Calculated properties

Task: estimate the r2SCAN meta-GGA result for Heusler ScCo2Sn.
Answer: CIE 1976 lightness 74, CIELAB a* (+ red, − green) -1, b* 1 and C* value in CIELAB color space 1

Q: What does r2SCAN meta-GGA give for YNiGa2Al2 [Cmcm]?
A: The CIE 1976 lightness is 80, the CIELAB a* (+ red, − green) is 2, the b* is -2 and the C* value in CIELAB color space is 2.

Task: estimate the r2SCAN meta-GGA result for YZr2Cu [P4mm].
Answer: CIE 1976 lightness 79, CIELAB a* (+ red, − green) 8, b* 1 and C* value in CIELAB color space 8

Task: estimate the r2SCAN meta-GGA result for Hf6RhSe2 [P-62m].
Answer: CIE 1976 lightness 80, CIELAB a* (+ red, − green) 1, b* 3 and C* value in CIELAB color space 3